Relaxed structures from a DFT study of interstitial O near the interface of amorphous HfO2 on amorphous In2O3

They can include metastable forms and reference structures, such as a clean host or a free molecule. Learned potentials proposed many of the starting structures, and made any amorphous part.

A periodic cell (Hf40In52O159, charge +2), relaxed in r2SCAN:
251
Lattice="11 0 0 0 11 0 0 0 26.2338" pbc="T T T"
O 10.891 9.528 0.002
Hf 7.732 8.183 0.192
O 5.855 9.508 0.248
Hf 5.567 5.514 0.277
O 9.535 7.193 0.269
O 10.971 4.621 0.425
In 1.808 5.724 0.541
In 9.837 0.26 0.646
O 1.069 0.872 0.559
O 3.889 6.475 0.574
O 7.735 0.914 0.763
O 2.726 3.707 0.978
O 2.798 9.704 1.107
In 0.767 2.927 1.349
In 5.729 0.382 1.37
In 4.337 8.337 1.397
O 3.791 1.31 1.584
O 6.503 7.277 1.665
O 8.666 9.376 1.668
O 9.907 2.046 1.889
In 10.716 8.356 1.864
In 7.93 2.918 2.032
O 5.659 4.628 2.056
O 1.495 7.279 2.051
In 2.125 0.177 2.422
In 4.229 3.116 2.635
O 6.114 2.049 2.656
O 1.055 4.787 2.889
O 0.183 10.232 3.03
O 8.268 4.737 3.155
O 5.555 10.193 3.199
O 1.363 1.975 3.26
In 7.409 9.2 3.275
In 6.471 5.992 3.426
O 4.263 7.522 3.399
In 10.198 5.376 3.599
In 2.384 6.468 3.717
O 10.069 7.478 3.738
In 10.301 1.512 3.906
O 8.277 2.057 4.11
O 3.586 4.545 4.122
In 6.32 0.984 4.54
O 7.134 7.619 4.503
O 2.63 10.584 4.504
O 4.304 2.006 4.633
In 1.689 3.587 4.573
O 10.509 3.514 4.833
In 4.194 9.072 4.835
O 7.813 10.469 4.891
In 0.743 9.61 4.979
O 2.201 8.055 5.271
In 8.267 3.698 5.44
O 6.428 5.044 5.399
O 1.419 5.537 5.539
In 8.941 7.584 5.583
O 10.708 0.572 5.691
In 4.83 3.704 5.782
O 9.309 5.563 5.784
In 3.167 0.88 6.12
O 6.682 2.417 6.202
O 5.033 10.656 6.162
O 10.247 9.067 6.365
O 1.813 2.649 6.467
In 8.925 10.708 6.589
O 4.563 7.879 6.654
In 10.917 4.718 6.846
In 2.701 6.644 6.861
In 6.048 6.336 7.129
O 4.229 5.153 7.233
O 7.612 7.835 7.194
O 4.195 2.304 7.436
O 9.621 3.109 7.44
In 0.308 1.63 7.53
O 10.905 7.091 7.607
O 1.823 10.908 7.621
In 5.999 1.384 7.868
In 5.669 9.355 7.867
O 7.36 10.76 8.047
O 1.625 5.079 8.155
O 1.126 7.601 8.256
O 10.008 0.227 8.398
In 2.993 3.578 8.526
O 10.183 6.263 8.532
O 7.324 5.202 8.629
In 0.277 9.539 8.587
O 4.686 10.974 9.007
In 8.159 7.242 9.138
O 5.909 7.682 9.107
O 1.493 2.159 9.366
In 8.676 3.459 9.352
In 2.676 0.368 9.617
O 6.606 2.409 9.589
O 9.54 8.862 9.648
O 10.473 4.215 10.015
In 0.879 5.727 9.962
In 8.537 10.797 10.023
O 4.025 4.236 10.164
In 6.027 4.506 10.178
O 1.447 9.863 10.338
O 9.261 1.772 10.657
O 6.618 10.014 10.825
In 5.552 0.848 10.879
O 3.474 7.378 11.139
In 0.278 2.691 11.154
O 7.905 7.332 11.205
In 5.595 8.021 11.163
O 3.58 1.166 11.344
O 7.818 4.272 11.309
O 0.456 7.078 11.432
O 1.694 4.646 11.632
O 5.72 5.933 11.714
In 9.706 8.239 11.806
In 1.961 8.561 11.911
In 3.676 5.411 12.018
O 9.011 10.244 12.053
O 6.717 1.19 12.503
In 8.252 2.6 12.467
O 0.975 1.539 12.801
In 7.636 5.882 12.759
O 10.215 3.63 12.882
In 0.193 5.449 13.035
In 3.015 2.261 13.07
O 4.471 3.694 13.121
O 5.815 8.652 13.169
In 7.147 10.248 13.21
O 0.223 8.995 13.265
O 9.491 6.769 13.411
O 3.145 9.058 13.536
In 10.287 10.829 13.588
O 9.248 1.566 14.041
O 3.948 6.101 14.148
O 7.21 3.485 14.199
O 1.575 3.934 14.256
O 3.652 1.01 14.602
Hf 0.126 2.609 14.624
O 6.67 6.024 14.585
O 8.824 9.376 14.637
Hf 4.536 8.098 14.747
Hf 5.406 4.299 14.834
O 0.772 6.416 14.791
In 2.252 10.432 14.8
O 6.895 0.335 15.142
O 0.497 0.518 15.187
Hf 10.456 7.986 15.174
Hf 2.444 5.501 15.55
Hf 7.941 2.194 15.648
O 9.688 3.618 15.664
O 1.212 8.832 15.707
O 6.248 8.453 15.796
O 3.598 3.849 15.929
O 3.875 9.746 16.066
Hf 4.928 0.624 16.201
O 5.903 2.595 16.27
O 9.207 6.517 16.256
O 3.37 7.185 16.345
Hf 7.146 6.826 16.472
Hf 8.067 10.049 16.498
O 9.145 0.8 16.596
O 0.907 2.445 16.61
O 5.705 5.345 16.727
O 10.021 9.286 16.886
Hf 9.398 4.727 17.301
Hf 0.103 0.779 17.432
O 1.763 5.057 17.39
Hf 2.28 8.53 17.39
O 8.047 3.217 17.498
O 6.254 10.719 17.483
O 3.656 1.163 17.627
Hf 2.579 3.119 17.668
O 7.808 8.355 17.777
O 1.51 10.408 17.889
Hf 6.253 3.98 18.032
O 0.677 7.479 18.116
O 7.66 5.608 18.258
O 4.408 3.434 18.565
O 10.621 4.458 18.792
Hf 9.937 8.611 18.829
O 8.497 10.366 18.811
O 10.077 1.577 19.044
O 1.498 1.674 18.963
Hf 6.577 9.673 19.134
O 3.178 9.04 19.203
Hf 2.932 0.151 19.384
Hf 1.223 5.829 19.374
O 5.837 7.838 19.388
O 3.166 6.257 19.583
O 2.136 3.891 19.651
O 9.072 7.181 19.901
O 4.97 10.726 19.909
Hf 0.241 2.936 20.147
O 6.136 4.476 20.095
Hf 7.152 6.404 20.221
O 10.517 9.909 20.245
Hf 8.946 0.601 20.426
Hf 4.094 3.68 20.533
Hf 4.037 7.665 20.519
O 7.213 1.805 20.588
O 0.516 7.426 20.636
O 3.676 1.708 20.789
O 7.198 10.248 21.055
O 0.296 4.915 21.192
O 1.942 10.753 21.214
O 8.436 5.136 21.3
O 9.587 2.49 21.352
Hf 5.63 0.786 21.529
O 5.49 6.649 21.536
Hf 0.861 9.1 21.723
Hf 7.465 3.487 21.838
Hf 9.913 6.531 21.835
O 1.096 2.468 22.002
O 3.208 4.74 21.994
O 7.812 7.603 21.981
O 2.797 8.057 22.052
O 5.382 2.861 22.153
O 9.343 0.124 22.371
O 10.027 8.526 22.631
O 4.273 10.925 22.724
Hf 2.487 1.066 22.818
Hf 8.061 9.563 22.875
Hf 1.332 4.45 23.028
O 6.486 4.778 23.221
O 0.648 6.459 23.221
Hf 10.25 1.781 23.29
Hf 6.528 6.799 23.383
O 6.802 0.327 23.514
O 8.236 2.787 23.525
Hf 4.463 4.402 23.611
O 6.188 8.829 23.652
O 0.834 0.594 23.834
O 3.004 2.832 23.811
O 1.175 9.042 23.808
O 9.198 6.295 23.892
O 10.778 3.649 24.024
O 4.605 6.427 24.032
Hf 2.651 7.319 24.008
O 2.508 5.242 24.521
Hf 5.052 10.314 24.525
Hf 10.489 7.883 24.672
O 8.611 9.039 24.792
O 3.161 0.435 24.86
O 3.547 8.918 24.917
O 9.374 1.12 25.029
Hf 7.453 1.775 25.098
In 9.405 4.747 25.301
O 6.924 6.575 25.439
O 4.985 3.889 25.514
Hf 1.793 10.098 25.533
O 5.5 1.148 25.573
O 1.298 7.405 25.599
In 3.547 2.253 25.856
O 7.853 3.614 26.19

A periodic cell (Hf40In52O159, charge +2), relaxed in r2SCAN:
251
Lattice="11 0 0 0 11 0 0 0 26.2338" pbc="T T T"
O 10.891 9.454 0.025
Hf 7.75 8.11 0.218
O 9.549 7.118 0.27
O 5.873 9.436 0.272
O 0.01 4.512 0.379
Hf 5.681 5.389 0.361
In 1.851 5.611 0.484
In 9.816 0.19 0.592
O 1.086 0.766 0.585
O 3.963 6.347 0.555
O 7.727 0.885 0.734
O 2.752 3.607 0.998
O 2.775 9.575 1.145
In 4.365 8.244 1.294
In 5.768 0.296 1.417
In 0.775 2.833 1.397
O 3.813 1.203 1.615
O 6.609 7.104 1.655
O 8.688 9.352 1.666
O 9.916 1.913 1.881
In 10.729 8.292 1.909
In 7.95 2.823 2.043
O 1.459 7.088 2.074
O 5.59 4.569 2.175
In 2.158 0.068 2.466
O 6.126 1.974 2.678
In 4.202 3.029 2.698
O 1.004 4.578 2.824
O 8.262 4.642 3.13
O 0.264 10.068 3.145
O 1.367 1.834 3.294
O 4.353 7.532 3.324
O 5.729 10.133 3.275
In 7.607 9.105 3.392
In 10.185 5.291 3.538
In 6.557 5.938 3.471
In 2.554 6.441 3.681
O 9.868 7.385 3.666
In 10.295 1.299 3.888
O 8.293 1.948 4.082
O 3.41 4.534 4.225
O 2.759 10.501 4.528
In 6.37 0.911 4.58
O 4.298 2.043 4.636
In 1.55 3.483 4.606
O 7.179 7.55 4.609
O 10.422 3.365 4.707
In 4.382 9.062 4.818
O 7.984 10.429 4.94
O 0.863 5.691 5.074
In 0.905 9.57 5.137
O 2.385 7.94 5.269
O 6.398 5.006 5.4
In 8.305 3.55 5.475
O 10.758 0.439 5.7
In 9.083 7.432 5.706
In 4.79 3.737 5.821
O 9.185 5.386 5.902
In 3.232 0.879 6.133
O 0.535 6.541 6.097
O 6.67 2.392 6.171
O 5.168 10.752 6.16
O 1.825 2.588 6.444
O 10.427 8.895 6.514
O 4.72 7.985 6.652
In 9.022 10.52 6.691
In 6.123 6.36 7.084
In 2.78 6.884 7.127
O 4.215 5.274 7.222
O 7.681 7.902 7.231
O 9.534 2.938 7.417
In 10.524 4.866 7.449
In 0.332 1.545 7.518
O 4.213 2.376 7.454
O 1.919 10.884 7.552
In 5.996 1.36 7.831
In 5.793 9.342 7.937
O 1.588 5.093 8.001
O 7.429 10.79 8.094
O 10.152 0.06 8.425
In 2.928 3.622 8.506
O 10.164 6.642 8.503
O 7.319 5.156 8.581
O 1.814 7.762 8.709
In 0.303 9.184 8.654
O 4.704 10.949 8.976
O 5.957 7.623 9.137
In 8.242 7.185 9.171
O 1.508 2.154 9.337
In 8.6 3.36 9.341
In 2.644 0.302 9.563
O 6.591 2.384 9.575
O 10.477 4.288 9.669
In 0.868 6.08 9.776
O 9.512 8.886 9.779
In 8.616 10.806 10.022
O 4.01 4.233 10.144
In 6.008 4.531 10.132
O 1.31 9.993 10.46
O 9.328 1.79 10.655
In 5.577 0.79 10.831
O 6.662 9.986 10.821
In 0.326 2.907 11.031
O 7.825 4.259 11.249
In 5.656 7.991 11.198
O 3.597 1.076 11.294
O 7.881 7.31 11.256
O 3.531 7.422 11.286
O 1.614 4.764 11.44
O 0.434 7.171 11.481
O 5.713 5.876 11.742
In 9.652 8.282 11.874
In 1.964 8.625 11.897
In 3.634 5.405 11.971
O 9 10.316 12.1
In 8.248 2.6 12.427
O 6.698 1.201 12.484
O 0.975 1.655 12.719
O 10.214 3.713 12.772
In 7.656 5.819 12.764
In 3.076 2.165 12.981
In 0.216 5.537 12.978
O 4.388 3.708 13.115
O 5.78 8.715 13.198
In 7.168 10.273 13.243
In 10.509 0.05 13.288
O 0.172 9.084 13.31
O 9.479 6.778 13.437
O 3.073 9.098 13.587
O 9.275 1.619 14.001
O 7.184 3.546 14.135
O 1.514 4.071 14.212
O 3.964 6.105 14.174
O 3.664 1.028 14.596
Hf 0.115 2.707 14.588
O 6.688 6.061 14.582
O 0.788 6.543 14.74
Hf 4.497 8.122 14.731
O 8.685 9.282 14.692
Hf 5.356 4.36 14.808
In 2.235 10.478 14.867
O 6.897 0.401 15.14
O 0.499 0.6 15.113
Hf 10.393 8.058 15.137
Hf 2.401 5.558 15.535
Hf 7.934 2.26 15.598
O 9.67 3.698 15.615
O 1.159 8.886 15.757
O 3.558 3.895 15.916
O 6.135 8.452 15.861
O 3.847 9.793 16.105
Hf 4.926 0.661 16.203
O 5.891 2.653 16.235
O 9.225 6.569 16.272
O 3.309 7.237 16.334
Hf 7.138 6.871 16.445
Hf 8.077 10.126 16.481
O 9.14 0.881 16.574
O 0.883 2.502 16.584
O 5.681 5.393 16.706
O 10.047 9.395 16.887
Hf 9.397 4.776 17.287
Hf 0.086 0.825 17.398
O 1.72 5.103 17.379
Hf 2.275 8.566 17.425
O 8.038 3.27 17.452
O 6.257 10.761 17.476
O 3.659 1.218 17.624
Hf 2.562 3.171 17.651
O 7.839 8.413 17.74
O 1.516 10.464 17.864
Hf 6.238 4.023 17.998
O 7.647 5.65 18.237
O 0.66 7.533 18.155
O 4.393 3.491 18.549
O 10.601 4.483 18.797
Hf 9.921 8.647 18.819
O 8.495 10.408 18.812
O 1.493 1.718 18.941
O 10.079 1.586 19.042
Hf 6.58 9.703 19.12
O 3.173 9.088 19.211
Hf 2.928 0.197 19.373
Hf 1.206 5.857 19.381
O 5.851 7.865 19.363
O 2.131 3.929 19.645
O 3.144 6.316 19.565
O 9.067 7.214 19.899
O 4.973 10.751 19.899
Hf 0.236 2.957 20.139
O 6.145 4.478 20.082
Hf 7.154 6.415 20.211
O 10.507 9.911 20.258
Hf 8.948 0.611 20.434
Hf 4.099 3.69 20.526
Hf 4.041 7.702 20.508
O 7.214 1.806 20.6
O 0.519 7.428 20.675
O 3.677 1.723 20.777
O 7.196 10.245 21.061
O 0.288 4.921 21.2
O 1.937 10.769 21.206
O 8.44 5.143 21.283
O 9.586 2.496 21.354
Hf 5.629 0.79 21.528
O 5.492 6.668 21.495
Hf 0.86 9.113 21.737
Hf 7.462 3.498 21.832
Hf 9.908 6.538 21.844
O 1.101 2.477 21.994
O 3.204 4.724 21.997
O 7.819 7.592 22.001
O 2.803 8.084 22.047
O 5.382 2.859 22.152
O 9.331 0.125 22.381
O 10.033 8.527 22.654
O 4.272 10.928 22.731
Hf 2.471 1.058 22.826
Hf 8.067 9.552 22.887
Hf 1.329 4.438 23.02
O 6.47 4.788 23.198
O 0.674 6.457 23.23
Hf 10.24 1.785 23.286
Hf 6.483 6.806 23.373
O 6.802 0.33 23.533
O 8.216 2.804 23.536
Hf 4.457 4.383 23.625
O 6.178 8.838 23.632
O 0.812 0.592 23.815
O 3.017 2.801 23.826
O 1.187 9.028 23.833
O 9.235 6.271 23.9
O 4.557 6.43 23.933
O 10.768 3.65 24.007
Hf 2.648 7.302 23.992
O 2.511 5.209 24.531
Hf 5.044 10.297 24.522
Hf 10.5 7.849 24.688
O 8.609 9.001 24.808
O 3.142 0.387 24.871
O 9.357 1.135 25.025
O 3.569 8.871 24.955
Hf 7.423 1.766 25.09
In 9.401 4.725 25.316
O 6.884 6.558 25.412
O 5.02 3.84 25.509
O 5.492 1.09 25.602
O 1.321 7.364 25.627
Hf 1.804 10.04 25.583
In 3.577 2.189 25.878
O 7.798 3.647 26.228

A periodic cell (Hf40In52O159, charge +2), relaxed in r2SCAN:
251
Lattice="11 0 0 0 11 0 0 0 26.2338" pbc="T T T"
O 10.897 9.459 0.019
Hf 7.748 8.126 0.203
Hf 5.693 5.402 0.337
O 9.551 7.116 0.255
O 5.882 9.444 0.253
O 0.032 4.553 0.464
In 1.888 5.629 0.452
In 9.818 0.192 0.609
O 1.089 0.77 0.579
O 3.98 6.36 0.574
O 7.741 0.886 0.733
O 2.732 3.628 0.997
O 2.788 9.569 1.152
In 0.778 2.823 1.344
In 4.402 8.254 1.336
In 5.779 0.301 1.404
O 3.815 1.214 1.597
O 6.597 7.139 1.655
O 8.686 9.345 1.658
O 9.919 1.942 1.88
In 10.714 8.287 1.903
O 1.468 7.098 2.048
In 7.954 2.86 2.062
O 5.692 4.529 2.111
In 2.16 0.086 2.462
O 6.148 1.957 2.674
In 4.258 3.005 2.689
O 1.073 4.819 3.023
O 8.304 4.67 3.146
O 0.257 10.096 3.089
O 1.378 1.913 3.239
O 5.692 10.114 3.238
O 4.341 7.506 3.343
In 7.561 9.094 3.36
In 6.553 5.907 3.464
In 2.564 6.409 3.692
O 9.887 7.446 3.711
In 10.178 5.345 3.751
In 10.306 1.379 3.901
O 8.29 1.951 4.104
O 3.575 4.438 4.115
O 2.721 10.519 4.504
In 6.364 0.883 4.582
In 1.629 3.493 4.614
O 7.13 7.544 4.584
O 4.34 1.943 4.65
O 10.474 3.405 4.744
In 4.31 9.032 4.832
O 7.942 10.387 4.944
In 0.85 9.544 5.078
O 2.31 7.99 5.271
O 6.388 4.96 5.387
In 8.288 3.539 5.5
O 1.797 5.51 5.551
O 10.753 0.436 5.678
O 0.445 5.894 5.681
In 8.975 7.486 5.706
In 4.799 3.669 5.816
O 9.062 5.438 5.923
In 3.23 0.829 6.144
O 6.672 2.345 6.2
O 5.139 10.655 6.17
O 1.844 2.548 6.426
O 10.39 8.867 6.49
O 4.69 7.892 6.639
In 9.017 10.54 6.671
In 6.113 6.292 7.086
In 2.796 6.825 7.111
O 7.603 7.898 7.245
O 4.245 5.18 7.266
O 9.537 2.954 7.404
In 10.533 4.88 7.406
In 0.337 1.549 7.513
O 4.199 2.318 7.474
O 1.899 10.875 7.572
In 5.99 1.329 7.861
In 5.777 9.297 7.901
O 1.584 5.095 8.1
O 7.425 10.763 8.094
O 10.145 0.068 8.404
In 2.95 3.627 8.512
O 10.139 6.633 8.485
O 7.306 5.145 8.595
In 0.309 9.194 8.62
O 1.789 7.751 8.651
O 4.708 10.912 8.996
In 8.231 7.182 9.171
O 5.938 7.62 9.16
O 1.507 2.154 9.336
In 8.597 3.367 9.334
In 2.644 0.302 9.566
O 6.595 2.372 9.588
O 10.452 4.294 9.681
In 0.83 6.091 9.78
O 9.514 8.887 9.763
In 8.618 10.806 10.01
In 6.001 4.521 10.149
O 4.012 4.185 10.187
O 1.306 9.986 10.45
O 9.325 1.79 10.649
In 5.573 0.784 10.842
O 6.673 9.991 10.866
In 0.327 2.919 11.022
In 5.649 7.995 11.206
O 3.593 1.055 11.306
O 7.819 4.261 11.258
O 7.881 7.316 11.258
O 3.523 7.423 11.288
O 1.605 4.768 11.459
O 0.43 7.179 11.486
O 5.707 5.879 11.753
In 9.652 8.291 11.864
In 1.958 8.633 11.896
In 3.625 5.404 11.972
O 9.009 10.324 12.094
In 8.251 2.599 12.421
O 6.691 1.21 12.497
O 0.976 1.666 12.716
O 10.211 3.715 12.778
In 7.657 5.823 12.761
In 3.077 2.167 12.975
In 0.212 5.541 12.981
O 4.382 3.712 13.128
O 5.774 8.713 13.209
In 7.17 10.273 13.233
In 10.518 0.062 13.275
O 0.168 9.092 13.312
O 9.479 6.786 13.436
O 3.064 9.1 13.59
O 9.272 1.62 14.001
O 7.181 3.547 14.136
O 1.507 4.082 14.224
O 3.966 6.111 14.181
O 3.663 1.034 14.597
Hf 0.112 2.713 14.585
O 6.698 6.057 14.586
O 0.79 6.556 14.739
Hf 4.487 8.126 14.733
O 8.672 9.28 14.689
Hf 5.355 4.364 14.81
In 2.233 10.487 14.866
O 6.896 0.403 15.14
O 0.498 0.609 15.111
Hf 10.387 8.062 15.128
Hf 2.399 5.563 15.536
Hf 7.934 2.263 15.595
O 9.667 3.7 15.616
O 1.152 8.896 15.758
O 3.557 3.902 15.922
O 6.127 8.449 15.864
O 3.842 9.8 16.108
Hf 4.927 0.668 16.201
O 5.89 2.657 16.236
O 9.227 6.569 16.27
O 3.302 7.244 16.338
Hf 7.14 6.872 16.446
Hf 8.077 10.133 16.475
O 9.142 0.884 16.574
O 0.882 2.512 16.586
O 5.682 5.398 16.71
O 10.045 9.387 16.879
Hf 9.399 4.778 17.287
Hf 0.087 0.839 17.399
O 1.718 5.11 17.381
Hf 2.276 8.578 17.426
O 8.038 3.273 17.452
O 6.258 10.766 17.474
O 3.66 1.224 17.624
Hf 2.564 3.179 17.651
O 7.84 8.421 17.734
O 1.511 10.474 17.866
Hf 6.24 4.027 17.999
O 7.651 5.655 18.237
O 0.664 7.542 18.154
O 4.395 3.496 18.549
O 10.602 4.493 18.801
Hf 9.928 8.655 18.82
O 8.503 10.414 18.81
O 1.496 1.728 18.944
O 10.081 1.599 19.042
Hf 6.587 9.713 19.119
O 3.176 9.1 19.209
Hf 2.933 0.209 19.373
Hf 1.209 5.866 19.379
O 5.858 7.873 19.36
O 2.134 3.94 19.647
O 3.148 6.327 19.56
O 9.069 7.225 19.895
O 4.979 10.756 19.902
Hf 0.239 2.968 20.141
O 6.147 4.487 20.08
Hf 7.16 6.421 20.209
O 10.513 9.923 20.255
Hf 8.953 0.622 20.435
Hf 4.101 3.699 20.524
Hf 4.048 7.712 20.499
O 7.219 1.816 20.597
O 0.521 7.438 20.669
O 3.683 1.734 20.774
O 7.204 10.256 21.058
O 0.29 4.931 21.203
O 1.939 10.785 21.205
O 8.444 5.153 21.282
O 9.591 2.51 21.354
Hf 5.635 0.8 21.53
O 5.496 6.677 21.493
Hf 0.865 9.126 21.73
Hf 7.47 3.506 21.832
Hf 9.913 6.548 21.844
O 1.102 2.493 22
O 3.208 4.736 21.997
O 7.826 7.601 22
O 2.812 8.1 22.035
O 5.386 2.871 22.15
O 9.341 0.139 22.381
O 10.039 8.54 22.648
O 4.274 10.942 22.731
Hf 2.472 1.069 22.829
Hf 8.071 9.569 22.885
Hf 1.331 4.448 23.022
O 6.478 4.796 23.197
O 0.692 6.474 23.218
Hf 10.243 1.805 23.294
Hf 6.489 6.816 23.366
O 6.807 0.335 23.528
O 8.222 2.796 23.525
Hf 4.466 4.39 23.615
O 6.185 8.845 23.631
O 0.816 0.61 23.819
O 3.022 2.812 23.826
O 1.195 9.048 23.821
O 9.262 6.28 23.9
O 4.567 6.437 23.939
O 10.783 3.668 24.042
Hf 2.659 7.319 23.975
O 2.519 5.223 24.528
Hf 5.053 10.311 24.52
Hf 10.508 7.873 24.677
O 8.619 9.017 24.803
O 3.147 0.396 24.878
O 3.574 8.885 24.938
O 9.373 1.144 25.033
Hf 7.442 1.784 25.101
In 9.438 4.777 25.371
O 6.91 6.562 25.402
O 5.02 3.849 25.502
O 5.505 1.106 25.597
O 1.334 7.383 25.611
Hf 1.817 10.038 25.584
In 3.585 2.206 25.874
O 7.833 3.653 26.222

A periodic cell (Hf40In52O159), relaxed in r2SCAN:
251
Lattice="11 0 0 0 11 0 0 0 26.2338" pbc="T T T"
O 9.504 7.134 0.22
Hf 7.698 8.12 0.166
O 5.827 9.456 0.247
Hf 5.559 5.467 0.297
O 10.941 4.567 0.417
O 1.056 0.822 0.549
O 3.863 6.433 0.494
In 9.819 0.214 0.61
In 1.774 5.677 0.557
O 7.708 0.891 0.735
O 2.684 3.663 0.981
O 2.77 9.65 1.097
In 5.722 0.334 1.385
In 0.733 2.893 1.411
In 4.303 8.276 1.358
O 3.775 1.26 1.572
O 6.508 7.147 1.605
O 8.641 9.39 1.572
In 10.665 8.295 1.843
O 9.893 1.948 1.892
In 7.908 2.794 2.033
O 5.512 4.586 2.07
O 1.423 7.201 2.099
In 2.125 0.139 2.416
O 6.078 1.996 2.661
In 4.164 3.034 2.704
O 0.951 4.713 2.888
O 0.201 10.146 3.02
O 8.132 4.593 3.144
O 5.664 10.152 3.213
O 1.36 1.919 3.284
O 4.236 7.443 3.318
In 7.526 9.124 3.26
In 6.354 5.917 3.438
O 9.582 7.37 3.449
In 10.07 5.304 3.526
In 2.355 6.402 3.769
In 10.293 1.347 3.915
O 8.245 1.836 4.098
O 3.464 4.482 4.158
O 6.823 7.641 4.47
O 2.758 10.541 4.455
In 6.334 0.869 4.582
O 4.344 1.974 4.657
O 10.374 3.358 4.724
In 1.516 3.589 4.656
In 4.336 8.964 4.822
In 0.909 9.598 4.954
O 7.933 10.25 4.975
O 2.321 8.022 5.231
In 8.252 3.565 5.401
O 6.362 5.013 5.425
O 1.243 5.584 5.529
In 8.653 7.459 5.489
O 9.187 5.481 5.592
O 10.755 0.337 5.692
In 4.77 3.694 5.811
O 10.566 8.255 5.903
In 3.215 0.839 6.138
O 5.109 10.65 6.147
O 6.698 2.353 6.207
O 1.829 2.511 6.4
O 4.582 7.901 6.688
In 8.959 10.647 6.704
In 10.706 5.017 6.964
In 2.576 6.755 6.986
O 10.135 8.937 7.12
O 4.116 5.181 7.22
In 5.954 6.303 7.225
O 7.508 7.827 7.162
O 9.667 3.148 7.438
O 4.201 2.337 7.477
In 0.336 1.63 7.555
O 1.902 10.914 7.663
In 6.012 1.409 7.918
In 5.699 9.341 7.884
O 1.521 5.029 8.106
O 7.38 10.775 8.106
O 10.013 6.373 8.379
O 10.099 0.225 8.451
In 2.967 3.66 8.54
O 7.254 5.15 8.621
O 1.673 7.707 8.593
In 0.461 9.388 8.746
O 4.723 10.979 9.036
In 8.271 7.241 9.078
O 5.954 7.682 9.141
O 1.525 2.207 9.373
In 8.743 3.567 9.35
In 2.71 0.422 9.637
O 6.635 2.388 9.651
In 0.686 6.077 9.706
O 9.583 8.918 9.759
In 8.62 10.854 10.037
O 10.468 4.389 10.102
O 4.048 4.246 10.17
In 6.047 4.473 10.222
O 1.418 10.059 10.535
O 9.337 1.846 10.664
In 5.594 0.846 10.917
O 6.684 10.035 10.89
In 0.376 2.873 11.124
O 7.925 7.33 11.189
In 5.691 8.025 11.193
O 7.851 4.287 11.324
O 3.585 7.456 11.269
O 3.622 1.204 11.375
O 0.475 7.173 11.448
O 1.701 4.73 11.574
O 5.744 5.915 11.752
In 9.691 8.288 11.833
In 2.011 8.601 11.912
In 3.668 5.441 11.971
O 9.044 10.314 12.096
O 6.75 1.224 12.548
In 8.306 2.614 12.453
In 7.678 5.889 12.749
O 0.97 1.59 12.764
O 10.25 3.689 12.919
In 0.228 5.521 12.929
In 3.038 2.292 13.09
O 4.492 3.722 13.119
O 5.85 8.684 13.219
In 7.206 10.275 13.238
In 10.511 0.006 13.347
O 0.221 9.054 13.305
O 9.513 6.803 13.414
O 3.144 9.092 13.583
O 9.284 1.579 14.04
O 7.232 3.527 14.194
O 1.643 3.908 14.241
O 3.989 6.103 14.171
O 3.665 1.031 14.619
Hf 0.135 2.668 14.628
O 6.721 6.06 14.585
O 0.796 6.433 14.734
Hf 4.545 8.107 14.738
O 8.756 9.291 14.694
Hf 5.419 4.346 14.808
In 2.263 10.45 14.853
Hf 10.456 8.034 15.133
O 6.909 0.365 15.161
O 0.515 0.555 15.159
Hf 2.446 5.518 15.524
Hf 7.951 2.224 15.624
O 9.701 3.657 15.67
O 1.216 8.832 15.725
O 3.615 3.874 15.941
O 6.187 8.449 15.876
O 3.878 9.767 16.103
Hf 4.942 0.639 16.203
O 5.913 2.619 16.264
O 9.251 6.554 16.276
O 3.36 7.189 16.348
Hf 7.166 6.854 16.451
Hf 8.095 10.087 16.49
O 9.146 0.847 16.602
O 0.898 2.457 16.624
O 5.715 5.379 16.713
O 10.072 9.405 16.908
Hf 9.408 4.758 17.298
Hf 0.096 0.761 17.405
O 1.744 5.069 17.37
Hf 2.284 8.526 17.391
O 8.052 3.247 17.484
O 6.264 10.738 17.488
O 3.672 1.186 17.632
Hf 2.581 3.133 17.645
O 7.863 8.38 17.771
O 1.546 10.425 17.866
Hf 6.249 3.997 18
O 0.668 7.492 18.132
O 7.66 5.629 18.246
O 4.409 3.453 18.556
O 10.618 4.457 18.797
Hf 9.924 8.621 18.801
O 8.489 10.387 18.822
O 10.086 1.559 19.043
O 1.503 1.671 18.962
Hf 6.579 9.676 19.119
O 3.171 9.042 19.213
Hf 2.932 0.157 19.367
Hf 1.219 5.827 19.365
O 5.845 7.837 19.366
O 2.136 3.893 19.634
O 3.161 6.264 19.568
O 9.084 7.174 19.895
O 4.969 10.72 19.904
Hf 0.245 2.925 20.13
O 6.15 4.461 20.083
Hf 7.159 6.399 20.199
O 10.517 9.889 20.238
Hf 8.945 0.597 20.424
Hf 4.098 3.667 20.521
Hf 4.036 7.666 20.507
O 7.209 1.789 20.586
O 0.535 7.401 20.654
O 3.672 1.701 20.781
O 7.186 10.234 21.052
O 0.294 4.899 21.189
O 1.938 10.742 21.207
O 9.583 2.484 21.344
O 8.435 5.126 21.284
Hf 5.626 0.769 21.528
O 5.488 6.633 21.499
Hf 0.862 9.084 21.717
Hf 7.458 3.479 21.819
Hf 9.914 6.514 21.822
O 1.089 2.453 21.992
O 3.196 4.712 21.979
O 7.803 7.594 21.968
O 5.378 2.842 22.145
O 2.803 8.044 22.05
O 9.332 0.108 22.367
O 10.024 8.51 22.62
O 4.26 10.909 22.718
Hf 2.471 1.046 22.812
Hf 8.052 9.543 22.864
Hf 1.321 4.426 23.02
O 6.468 4.763 23.192
O 0.648 6.44 23.217
Hf 10.232 1.771 23.282
Hf 6.5 6.784 23.352
O 6.785 0.31 23.504
O 8.215 2.77 23.51
Hf 4.448 4.379 23.602
O 6.168 8.814 23.636
O 0.813 0.577 23.818
O 2.994 2.805 23.804
O 1.169 9.016 23.806
O 9.198 6.263 23.865
O 10.76 3.636 24.01
O 4.574 6.412 23.966
Hf 2.636 7.288 24.008
O 2.5 5.208 24.507
Hf 5.032 10.291 24.52
Hf 10.477 7.851 24.658
O 8.588 8.997 24.771
O 3.14 0.411 24.853
O 3.534 8.893 24.914
O 9.347 1.102 25.012
Hf 7.423 1.763 25.088
In 9.378 4.732 25.302
O 6.891 6.527 25.389
O 4.977 3.853 25.494
Hf 1.776 10.073 25.537
O 5.48 1.109 25.571
O 1.278 7.358 25.605
In 3.529 2.23 25.863
O 7.825 3.589 26.185
O 10.871 9.477 26.212
